Calculated properties

## Ni (Fm$\bar{3}$m), He hopping between interstitial positions, ferromagnetic, at the highest saddle for diffusion in three dimensions, He next to 4 Ni
RPBE results
lower He vibrational frequency ħω normal to the jump path in a rigid host lattice: 51 meV
energy ħω of the higher of the two He modes transverse to the diffusion path (frozen lattice): 66 meV

## Ir (Fm$\bar{3}$m), He–vacancy complex, He next to 12 Ir
DFT-r2SCAN results
ħω_min of the three He normal modes (frozen host): 66 meV
He LVM energy (middle of 3 modes, fixed host): 66 meV
energy of the highest of the three local vibrational modes of He in a frozen host lattice: 66 meV

## TiN (Fm$\bar{3}$m), interstitial He atom (He$_{\mathrm{i}}$), most stable site, He next to 4 N and 4 Ti
DFT-r2SCAN results
ħω_min of the three He normal modes (frozen host): 99 meV
He LVM energy (middle of 3 modes, fixed host): 99 meV
energy of the highest of the three local vibrational modes of He in a frozen host lattice: 99 meV

## ScAl$_3$ (Pm$\bar{3}$m), He hopping between interstitial positions, at the highest saddle for diffusion in three dimensions, He next to 1 Sc and 2 Al
DFT-r2SCAN results
lower He vibrational frequency ħω normal to the jump path in a rigid host lattice: 49 meV
energy ħω of the higher of the two He modes transverse to the diffusion path (frozen lattice): 124 meV